Formula; Space group; Method; Result
AlRe4V3; I4/mmm, No. 139; r2SCAN; heat of formation -0.39 eV atom⁻¹
Ca5F6NO5WY (010) surface; P1, No. 1; r2SCAN+rVV10; E_surf 0.94 J m⁻²
Cu2P; Fm-3m, No. 225; revTPSS; heat of formation -0.02 eV atom⁻¹
Ca3PbS4; I4132, No. 214; r2SCAN+rVV10; "crystallographic density Dx 3.97 g cm⁻³; energy relative to the most stable decomposition products 18 meV atom⁻¹; E_coh 4.76 eV atom⁻¹"